Simulation summary

r2SCAN meta-GGA gives layered hexagonal MgMoN2 (+0.8% (11-20) biaxial strain) a ΔE vs. the undeformed cell of 2.140 meV atom⁻¹ and a half-trace of the in-plane stress tensor (compression negative) of 4.631 GPa.
PET-OMat-S (machine-learned potential) predicts that ScRuCo2C (space group P4/mmm) (-2% (001) biaxial strain) has a ΔE vs. the undeformed cell of 13.17 meV atom⁻¹ and a half-trace of the in-plane stress tensor (compression negative) of -9.179 GPa.
PET-OMAD-S (machine-learned potential) predicts that AgMg2GaO4 (space group I-42m) (+2.25% shear strain between [001] and [100]) has a ΔE vs. the undeformed cell of 0.912 meV atom⁻¹ and a stress in shear of 1.023 GPa.
DFT (PBEsol) predicts that AlB7N8 (space group P3m1) (-1% (0001) biaxial strain) has a ΔE vs. the undeformed cell of 3.798 meV atom⁻¹ and a half-trace of the in-plane stress tensor (compression negative) of -9.594 GPa.
r2SCAN meta-GGA gives TaNO (space group I41md) ((001) plane strained biaxially by +1.5%, remaining dimensions unchanged) a ΔE vs. the undeformed cell of 10.85 meV atom⁻¹ and a half-trace of the in-plane stress tensor (compression negative) of 8.553 GPa.
EAM (force field) gives Ta5Pt (space group C2/m) (+0.75% (100) biaxial strain) a ΔE vs. the undeformed cell of 1.183 meV atom⁻¹ and a half-trace of the in-plane stress tensor (compression negative) of 1.415 GPa.
r²SCAN+rVV10 predicts that 2H-stannic sulfide (-1.5% (0001) biaxial strain) has a ΔE vs. the undeformed cell of 5.666 meV atom⁻¹ and a half-trace of the in-plane stress tensor (compression negative) of -2.619 GPa.
PET-OMat-S (machine-learned potential) gives MgCd3Te4 (space group Pmm2) (sheared by +2.4% between the [001] and [010] axes) a ΔE vs. the undeformed cell of 1.123 meV atom⁻¹ and a stress in shear of 0.426 GPa.
TM predicts that NaRb2TlF6 (space group R-3) (-1.5% (0001) biaxial strain) has a ΔE vs. the undeformed cell of 2.112 meV atom⁻¹ and a half-trace of the in-plane stress tensor (compression negative) of -1.002 GPa.
PET-MAD-S 1.6+D3(BJ) (machine-learned potential) gives GaAlAsSb (space group Pmc21) (+1% (100) biaxial strain) a ΔE vs. the undeformed cell of 2.094 meV atom⁻¹ and a half-trace of the in-plane stress tensor (compression negative) of 1.285 GPa.
DFT (PBEsol) predicts that Pb4CdSTe4 (space group R-3m) ((0001) plane strained biaxially by +1.6%, remaining dimensions unchanged) has a ΔE vs. the undeformed cell of 5.194 meV atom⁻¹ and a half-trace of the in-plane stress tensor (compression negative) of 1.651 GPa.
SevenNet-0 (machine-learned potential) gives SnSi3 (space group Cm) (-1.5% (001) biaxial strain) a ΔE vs. the undeformed cell of 3.786 meV atom⁻¹ and a half-trace of the in-plane stress tensor (compression negative) of -1.749 GPa.
mBEEF gives caesium hexachloroantimonate (CsSbCl6) (space group R-3) (-1.2% (0001) biaxial strain) a ΔE vs. the undeformed cell of 1.127 meV atom⁻¹ and a half-trace of the in-plane stress tensor (compression negative) of -0.321 GPa.
r2SCAN meta-GGA predicts that SnGe3Si6 (space group I-4m2) (uniaxial strain ∥ [110]: -2%) has a ΔE vs. the undeformed cell of 3.104 meV atom⁻¹ and a uniaxial normal stress (compression negative) of -2.212 GPa.
PET-OMAD-S+D3(BJ) (machine-learned potential) predicts that alpha-lithium iodate (+1.6% (0001) biaxial strain) has a ΔE vs. the undeformed cell of 2.617 meV atom⁻¹ and a half-trace of the in-plane stress tensor (compression negative) of 2.127 GPa.
HSE06 hybrid DFT predicts that iron monosilicide (FeSi) (space group Pm-3m) (-1% (110) biaxial strain) has a ΔE vs. the undeformed cell of 3.151 meV atom⁻¹ and a half-trace of the in-plane stress tensor (compression negative) of -5.259 GPa.